Simulation summary

bare tungsten(110), reaction MoF6 → MoF5* + F* at a full inhibitor layer of acetylacetone (enol) (bound by Hacac → C5H7O2* + ½ H2; 2.7 per nm²), less one molecule per cell,, surface cell area 1.48 nm² by optB88-vdW//r²SCAN+rVV10 (remark: not checked against measurements) -> reaction energy (from the separated reactants to the adsorbed products) -4.19 eV
amorphous InGaZnO4 generated with a cooling rate of 270 K/ps, Zn atom (bonded to 4 O at 1.93 to 1.97 Å), pristine, quenched model 1 by r²SCAN with semicore states (remark: such values missed their lab check; a learned potential made the glass) -> quadrupole coupling C_Q of ⁶⁷Zn 16.9 MHz
gaseous trichloro(propyl)silane (Si(nPr)Cl3), Cl atom (bonded to Si; one of 3 alike), isolated gas-phase molecule by RPBE ΔSCF on r²SCAN+rVV10 geometries -> core-level Cl 2p3/2 binding energy (from the vacuum level, calibrated to one measured line) 206.04 eV, core-level Cl 2p3/2 binding-energy shift (relative to Cl bonded to H in gaseous HCl) -1.35 eV
low quartz (SiO2), arsenic atom occupying a silicon lattice site paired with a carbon atom occupying an oxygen lattice site, charge 0, spin 1/2, about C1 symmetry, nucleus: As with 2 O at 1.79 to 1.80 Å and 1 C at 1.89 Å, part of the defect, 1.89 Å from the atom with the most spin by hybrid DFT (HSE06) (remark: the isotropic part lacks core polarization; in a test radical the isotropic part was over 25% off the all-electron value) -> isotropic ⁷⁵As hyperfine coupling a -6.22 MHz, axial ⁷⁵As hyperfine coupling b (A∥ = a + 2b) -16.6 MHz
Si(100)-(2×1) with two H atoms per dimer, one at each end, O atom (in C5H6F3O2; bonded to C, and to Si of the surface; accepting an H bond from O) of reacted trifluoroacetylacetone (enol) (turned into C5H6F3O2 (with H from the slab, on Si)), surface coverage 0.85 nm⁻² by PBEsol ΔSCF on r²SCAN+rVV10 geometries (remark: not checked against measurements; other products may be lower) -> core-level O 1s binding-energy shift (relative to O bonded to H and C in gaseous Htfac) -2.70 eV
gas-phase reaction MoCl5 + H2O2 → Mo(OOH)Cl4 + HCl by PW6B95-D3(BJ)//ωB97X-D3(BJ) (remark: the same calculation in ωB97M-V missed its lab check on activation energies) -> activation enthalpy at 298 K (from separated reactants, doublet path) 19.7 kJ/mol
wurtzite AlN [P63mc], H on N's site, charge +2, no free-carrier scattering, 1e20 defects/cm³ by PBEsol (partly with r²SCAN force constants) + T-matrix and Boltzmann transport (remark: the same calculation in r2SCAN missed its lab check on dopants that give free carriers; the defect's scattering is probably a little low) -> mean phonon-defect scattering rate (2 THz) 0.63 ns⁻¹, mean phonon-defect scattering rate (3 THz) 5.5 ns⁻¹, mean phonon-defect scattering rate (4 THz) 120 ns⁻¹, mean phonon-defect scattering rate (6 THz) 150 ns⁻¹, mean phonon-defect scattering rate (8 THz) 130 ns⁻¹, mean phonon-defect scattering rate (12 THz) 100 ns⁻¹
MgCl2 (10-14), reaction Mg(N2H4)* + N2H4(g) → Mg(N2H4)2* at a top Mg atom (originally bonded to 5 Cl), 1.56 nm² supercell by rev-vdW-DF2//r²SCAN+rVV10 (remark: not checked against measurements) -> reaction energy of the ligand's uptake -1.45 eV
NH2- and NH-covered beta-phase Si3N4(0001) (6.0 and 6.0 per nm², respectively), adsorbed product of the step N-H* + AlMe3 → N-AlMe2* + CH4, surface coverage 0.67 nm⁻² by r²SCAN on r²SCAN+rVV10 geometries (remark: the product may have lower forms) -> shift of the vacuum level by the adsorbate (relative to the adsorbate-free surface) 0.42 eV
Langmuir–Hinshelwood step cyclo[C(CCH)CCHCHCH](a) + O(a) → cyclo[C(CCH)CCCHCH](a) + OH(a) over Ir(211) by RPBE//rev-vdW-DF2 (remark: the barrier may be too low, as DFT didn't follow the whole path) -> activation barrier from the separately adsorbed reactants 2.11 eV
interstitial Sb atom in amorphous hydrogenated silicon nitride, a-SiN:H, containing 20 at.% H, in charge state +3, EF = (E_VBM + E_CBM)/2, averaged over the most favourable site per cell by r²SCAN+rVV10 on r²SCAN geometries (remark: not checked against measurements; the glass is a bond-switching model; the guest binds to a flaw of the glass in some cells) -> solution energy (against bulk Sb) 5.42 eV, solution energy (against a free Sb atom) 2.63 eV
gas-phase reaction Rh(EtCp)(cod) → Rh(EtCp) + cod, cod: 1,5-cyclooctadiene by a collision-limit estimate on PBE0-D3(BJ) with Lindemann falloff (remark: not checked against measurements; the products need a change of spin) -> log10 of an upper bound on the rate constant in s⁻¹ (300 °C, in 100 Pa of N2) -10.8
GaP, migration of the silicon interstitial, path: the lowest for long-range travel, charge +2 by hybrid DFT (HSE06) (remark: not checked against measurements) -> migration barrier 1.06 eV
self-supporting (112)-cut sheet of tetragonal anatase (I41/amd) TiO2 made up of 6 layers of cations, each face losing 1 O per 29 Å² and gaining 2 Cl for every O lost by HSE06 on r²SCAN+rVV10 geometries (remark: not checked against measurements; the k-mesh can miss a band edge) -> electron affinity (from the bulk band edge, mean of both faces) 5.94 eV
bare Mo(110), ordered monolayer of the amine C8H19N (R-NH2 → RNH2*, R = octyl), 4.77 molecules per nm², 1 per cell by rev-vdW-DF2 -> number of gauche bonds in the tails 0 per cell, mean number of bonds to the surface 1 per molecule, bond length from the molecule's N to the surface's Mo 2.34 Å
gas-phase dissociative electron attachment e⁻ + ZnEtPh → ZnEt⁻ + Ph by ωB97M-V//ωB97X-D3(BJ) (remark: not checked against measurements) -> thermochemical threshold energy at 0 K 2.72 eV
conversion of H2O2 and GeCl3(OGeH3) to GeCl3(OOH) and GeH3(OH) in an aqueous medium, undissociated solutes at 1 mol L⁻¹ in pure water, no explicit solvent molecules by PBE0-D3(BJ)/SMD//B3LYP-D4 (remark: checked against only a few measurements) -> Gibbs energy of reaction at 25 °C 31.4 kJ/mol
TiN(001)/a-HfO2/TiN(001) stack with 5.2 extra O atoms per nm², Hf atom (bonded to 6 O at 2.05 to 2.19 Å; 3.0 Å from the defect's centre; 2.9 Å into the amorphous HfO2 from the electrode's outer plane) at an N vacancy (in the electrode's outer plane) in a stack by PBEsol ΔSCF on r²SCAN geometries (remark: atoms' shifts narrowly missed their lab check; one small model of the interface; the stack has a lower, rebuilt form; atoms move off their sites; the oxide's binding energies are probably too high) -> difference of the Hf 4f binding energy from that of gaseous HfF4 (the solid's counted from the Fermi level, and the gas's from the vacuum level) -8.58 eV
Al3Ti [I4/mmm], anti-site disordering, D0₂₂ structure, long-range order parameter S = 0.89, with 1 for perfect order and 0 for a random alloy by r²SCAN on PBEsol geometries -> density of states at the Fermi level 0.45 states/(eV atom), energy above the perfect crystal 0.058 eV/atom
gas-phase reaction MoCpH(CO)3 + H2 → MoH2(CO)3 + CpH by ωB97M(2)//PBE0-D3(BJ) (remark: not checked against measurements) -> reaction enthalpy at 298 K 349.4 kJ/mol
HfN [Fm-3m], vacancy-assisted cobalt migration, on the Hf sublattice, in a pair with one Hf vacancy by DFT (r2SCAN) (remark: this method missed its lab check) -> activation energy of diffusion at a fixed vacancy concentration 3.34 eV
a-Si2N2O surface with 1.7 NH2 nm⁻², 3.4 OH nm⁻² and 3.4 NH nm⁻², reaction PH2(tBu) → C4H10P* + H* (by P-H scission, with the H going to the surface's N or O, opening one of the surface's Si-N bonds; PH2(tBu) = (tert-butyl)phosphine), surface cell area 1.18 nm² by optB88-vdW//r²SCAN+rVV10 (remark: not checked against measurements; its edge-sharing tetrahedra may be unusually reactive; one patch of a glass that a learned potential made; the slab has a lower form) -> reaction energy (from the separated reactants to the adsorbed products, with the surface annealed) -0.50 eV
OH-terminated amorphous Al2O3 (7.2 OH nm⁻²), reaction OH* + triazole → C2H2N3* + H2O (triazole = 1,2,4-triazole), surface cell area 1.11 nm² by r²SCAN+rVV10 (remark: one patch of a glass that a learned potential made; other bonds change too; the slab has a lower form) -> Bader charge of the reacting O atom at the transition state -1.30 e, Bader charge of the reacting N atom at the transition state -0.84 e, Bader charge of the reacting H atom at the transition state 0.64 e
gas-phase reaction GaMe2(OiPr) → GaMe(OiPr) + Me by PBE0-D3(BJ) (remark: not checked against measurements) -> bond dissociation enthalpy at 298 K 303.6 kJ/mol, reaction entropy at 298 K and 1 bar 154 J/(mol K)